First-principles data

DFT-r2SCAN predicts that Ba5 Sb1 (space group P4/mmm) has a net magnetization of 0.0 μ_B/atom.
r²SCAN+rVV10 predicts that C31H24N9O (space group P1) has a net magnetization of 0.0 μ_B/atom.
DFT-r2SCAN predicts that Lu1 N1 Np1 O1 (space group Pmma) has a net magnetization of 0.0 μ_B/atom.
r²SCAN+rVV10 gives CaIn2PaTe4 (space group P2/m) a net magnetization of 0.0 μ_B/atom.
r²SCAN+rVV10 gives As3 Sr5 (space group P63/mcm) a net magnetization of 0.0 μ_B/atom.
r²SCAN+U predicts that Mn1 O6 Rh1 Sb1 (space group C2/c) has a net magnetization of 0.3 μ_B/atom.
r²SCAN+rVV10 predicts that Cs1 K2 O1 (space group P-1) has a net magnetization of 0.0 μ_B/atom.
r²SCAN+rVV10 gives ThIBr (space group P3m1) a net magnetization of 0.0 μ_B/atom.
DFT-r2SCAN predicts that Ba3 Ge2 (space group P4/mbm) has a net magnetization of 0.0 μ_B/atom.
r²SCAN+rVV10 predicts that La5Bi3 (space group P63/mcm) has a net magnetization of 0.2 μ_B/atom.
PBE0 gives hcp Tm (remark: 4f moments left out) a net magnetization of 0.7 μ_B/atom. Experimentally, it has a saturation moment per atom of 7.14 μB.
DFT-r2SCAN gives SrY (space group P4/nmm) a net magnetization of 0.1 μ_B/atom.
DFT-r2SCAN predicts that Ba2 Ca3 Pd2 (space group C2/m) has a net magnetization of 0.0 μ_B/atom.
DFT-r2SCAN gives Cs1 S8 V4 (space group C2) a net magnetization of 0.4 μ_B/atom.
DFT-r2SCAN gives Ge2 P1 Sr5 (space group I4/mcm) a net magnetization of 0.0 μ_B/atom.
DFT-r2SCAN gives Cr1 Ni4 (space group Immm) a net magnetization of 0.4 μ_B/atom.
r²SCAN+rVV10 gives Cs3 Np1 Pu2 Se6 (space group C2/m) a net magnetization of 1.2 μ_B/atom.
r²SCAN+rVV10 predicts that La3CoBi (space group Cmmm) has a net magnetization of 0.0 μ_B/atom.
DFT-r2SCAN gives Ca5LaN4 (space group C2/m) a net magnetization of 0.0 μ_B/atom.
r²SCAN+rVV10 predicts that Cl2 Cs2 S2 U1 (space group I4/mmm) has a net magnetization of 0.0 μ_B/atom.
r²SCAN+U gives Cr1 Mn3 O24 P6 Te2 (space group P1) a net magnetization of 0.0 μ_B/atom.
r²SCAN+rVV10 gives Ba2 O4 Ta1 (space group C2/m) a net magnetization of 0.0 μ_B/atom.
DFT-r2SCAN predicts that In3 Ru1 Y4 (space group P4/mmm) has a net magnetization of 0.0 μ_B/atom.
DFT-r2SCAN predicts that Ca5Si2Bi (space group I4/mcm) has a net magnetization of 0.0 μ_B/atom.
r²SCAN+rVV10 predicts that La1 Sb1 Sc1 (space group I4/mmm) has a net magnetization of 0.6 μ_B/atom.
r²SCAN+rVV10 gives Cs1 S2 U1 (space group P63/mmc) a net magnetization of 0.8 μ_B/atom.
DFT-r2SCAN predicts that Ca1 O1 S2 V1 (space group C2/m) has a net magnetization of 0.1 μ_B/atom.
DFT-r2SCAN predicts that Ca8 Mg2 Sr1 (space group C2/m) has a net magnetization of 0.0 μ_B/atom.
DFT-r2SCAN gives Bi1 F7 K3 (space group Cm) a net magnetization of 0.0 μ_B/atom.
DFT-r2SCAN gives Br1 Eu2 Ni2 (space group P-6m2) a net magnetization of 2.7 μ_B/atom.
DFT-r2SCAN predicts that Ba1 Mg1 Sr2 (space group P4mm) has a net magnetization of 0.0 μ_B/atom.
DFT-r2SCAN predicts that Bi2 O5 Ru1 (space group P21/c) has a net magnetization of 0.0 μ_B/atom.